Formula; Space group; Case; Functional; Remark; Result
wurtzite AlN; P63mc; Co on Al's site, charge 0, spin 2, about Cs symmetry, nucleus: Al with 4 N at 1.88 to 1.90 Å, 3.09 Å from the atom with the most spin; HSE06; -; "quadrupole coupling eQVzz/h of ²⁷Al 1.82 MHz; field-gradient asymmetry η 0.11; net spin on the atom (in its Voronoi cell) 0.007 electrons; net s spin on the atom (in its PAW sphere) 0.001 electrons; net p spin on the atom (in its PAW sphere) 0.003 electrons; net d spin on the atom (in its PAW sphere) 0.002 electrons"
substitutionally Al-doped Zn2SnO4 (P4122) (6.25% of Zn sites, 1.5×10²¹ cm⁻³); -; dopants: neutral and periodic, site neighbors: 6 O, lattice: undoped r2SCAN, site symmetry: 2, SOC: off; r2SCAN; not checked against measurements; "Fermi level above the conduction band edge (undoped host with as many electrons in rigid bands) 1.380 eV; density of states at the Fermi level (undoped host with as many electrons in rigid bands) 2.2e+21 per eV per cm³"
zinc-blende gallium arsenide; -; oxygen–silicon defect pair (O_{As}–Si_{Ga}), charge -1, spin 1/2, about Cs symmetry, nucleus: Ga with 4 As at 2.44 to 2.46 Å, 4.37 Å from the atom with the most spin, mean of 2 alike; PBEsol on HSE06 geometries; "this charge is never the stable one; not a gapped ground state in this method"; net spin on the atom (in its Voronoi cell) 0.013 electrons
the gas-phase reaction AlMeCl2(NMe3) → AlMeCl2 + NMe3; -; -; a collision-limit estimate on ωB97M-V//PBE0-D3(BJ); not checked against measurements; "log10 of an upper bound on the high-pressure rate constant in s⁻¹ (200 °C) 2.0; log10 of an upper bound on the high-pressure rate constant in s⁻¹ (300 °C) 5.0; log10 of an upper bound on the high-pressure rate constant in s⁻¹ (400 °C) 7.0"
amorphous In-Ga-Zn oxide (In:Ga:Zn = 1:4:1); -; "Ga atom (bonded to 5 O; to 4 O without the defect; 3.18 Å from the defect) at an O vacancy (charge +2; the missing O was bonded to 3 Ga; nearest metals Ga at 2.4 Å, Ga at 2.8 Å, Ga at 2.9 Å, Ga at 3.2 Å and Ga at 3.3 Å)"; r2SCAN; "not checked against measurements; a learned potential made the glass; includes a lasting rearrangement of the glass; without the cell's charged background, about 0.2 eV higher per unit of positive charge; with the core hole its sign may differ"; "initial-state Ga 1s binding-energy shift (relative to its element's mean in the defect-free film) 0.21 eV; initial-state Ga 1s binding-energy shift (relative to the same atom without the defect) 0.03 eV"
the reaction HCOOH* → CHOH* + O* on Rh(111) precovered with 1.9 acac per nm²; -; 1.57 nm² cell, acac: acetylacetonate; rev-vdW-DF2; not checked against measurements; reaction energy (each species adsorbed separately) 0.20 eV
Si–Si bond oxidation in Si(SiH3)(OH)2-SiH3 (Si cluster model) by aqueous HO2⁻; -; extra explicit H2O: 2, etchant: 1 mol/L, reaction type: multistep oxidation; r2SCAN-D4/SMD//B3LYP-D4; "this method missed its lab check; the change with temperature is unreliable"; log10 of the Eyring rate per bond in s⁻¹ (80 °C, 1 mol/L of etchant) 9.0
precursor complex in the gas-phase ligand metathesis of WOF4 with SiCl(CH3)3 giving WOClF3 and SiF(CH3)3; -; total electron spin 0; ωB97X-D3(BJ); -; "W-F distance (bond that the reaction breaks) 1.87 Å; W-F Mayer bond order (bond that the reaction breaks) 0.94; Si-Cl distance (bond that the reaction breaks) 2.13 Å; Si-Cl Mayer bond order (bond that the reaction breaks) 0.89; W-Cl distance (bond that the reaction forms) 2.83 Å; W-Cl Mayer bond order (bond that the reaction forms) 0.26"
amorphous In-Ga-O with In:Ga = 1:5; -; "O atom (bonded to 3 Ga; 2.30 Å from the defect) at interstitial H (charge -1; as H on metal; nearest metals Ga at 1.7 Å, Ga at 1.8 Å, Ga at 2.7 Å, Ga at 3.2 Å and Ga at 3.2 Å)"; r2SCAN; "such values missed their lab check; a learned potential made the glass; usually not the lowest form at this charge"; "quadrupole coupling C_Q of ¹⁷O 5.65 MHz; field-gradient asymmetry η 0.15"
amorphous In-Ga-Zn oxide (In:Ga:Zn = 2:1:1); -; "In atom (bonded to 6 O; to 7 O without the defect; 2.42 Å from the defect) at interstitial H (charge -1; as a hydroxyl; nearest metals Ga at 2.2 Å, Zn at 2.3 Å, In at 2.4 Å, In at 3.0 Å and In at 3.0 Å)"; LAK on r2SCAN geometries; "such values missed their lab check, which had only other elements; a learned potential made the glass; it may ionize in a larger cell; metals trap two of the electrons, and in HSE06 such forms are almost never as stable as charge +1; the sign means little, as η is near 1"; quadrupole coupling C_Q of ¹¹⁵In -158 MHz
hydroxylated α-cristobalite SiO2(101) (single silanols, 4.9 OH/nm²); -; "band of the Si-O stretch of O bonded to Hf and Si (mixed with the Hf-O stretch of O bonded to Hf and Si; one mode per cell) at the reacting site before the step O-HfCl3* + H2Se → O-HfCl2(SeH)* + HCl (earlier: HfCl4 binds at O-H and loses Cl as HCl), lateral cell size 1.6 nm²"; r2SCAN+rVV10; -; "mean length of the stretching bonds 1.620 Å; Cartesian force constant between the bond's two atoms (along the bond) 23.5 eV/Å²; share of the named motion in the band 54 %"
ZB indium phosphide; -; migration of the Hf_{In}–V_{In} pair, path: the lowest for long-range travel, charge -2; r2SCAN; this method missed its lab check; "migration barrier at a hydrostatic volume change of -1.5% 1.613 eV; migration barrier at a hydrostatic volume change of +1.5% 1.594 eV; migration barrier at -2% biaxial strain in the (001) plane in the most favourable orientation 1.480 eV; migration barrier at +2% biaxial strain in the (001) plane in the most favourable orientation 1.457 eV; migration barrier at -1% strain under uniaxial stress along [110] in the most favourable orientation 1.554 eV; migration barrier at +1% strain under uniaxial stress along [110] in the most favourable orientation 1.573 eV"